| compound | case | functional | remark | log10 of the uptake rate ratio of Ru(0001) to SiOCH at 150 °C |
|---|---|---|---|---|
| Ru(0001) (bare) versus SiOCH, represented by methylated amorphous SiO$_2$ with 2.8 Si–CH$_3$ and 1.4 OH per nm² | initial uptake of tricarbonyl(2,3-dimethylbutadiene)ruthenium after the inhibitor bis(dimethylamino)dimethylsilane (100 Pa; a layer with a one-molecule gap in each cell wherever it stays, which leaves SiOCH with none), under 10 Pa of precursor | transition-state theory on rev-vdW-DF2//r2SCAN+rVV10 (no better than guessing on published processes) | this method missed its lab check on sticking probabilities; first steps on ideal surfaces, not a film's selectivity; one patch of a glass that a learned potential made; the slab may have a lower form; this approach missed its lab check on selectivity; uptake on Ru(0001) may be too high; uptake on SiOCH may be too low | 14.3 |